First-principles data

According to r²SCAN molecular dynamics, the recoil ejection of SiF(NH2)2 from the surface of reconstructed amorphous Si3N4 with NH2 and NH, plus 5.2 HF per nm² (individual trajectory after a 11.61 eV surface-normal kick toward the vacuum on SiF(NH2)2 as a whole, linked to the slab by 1 Si–N bond, its Si located 1.87 Å below the uppermost atom, 1.16 nm² cell at 0 K) (remark: a learned potential made the glass) has an atomic-sphere magnetic moment of the SiF(NH2)2 group at t = 10.3 fs of 0.00 μ_B, an atomic-sphere magnetic moment of the SiF(NH2)2 group at t = 20.78 fs of 0.00 μ_B, an atomic-sphere magnetic moment of the SiF(NH2)2 group at t = 32.55 fs of 0.00 μ_B, an atomic-sphere magnetic moment of the SiF(NH2)2 group at t = 47.55 fs of 0.00 μ_B, an atomic-sphere magnetic moment of the SiF(NH2)2 group at t = 65.55 fs of 0.00 μ_B and an atomic-sphere magnetic moment of the SiF(NH2)2 group at t = 91.05 fs of 0.12 μ_B.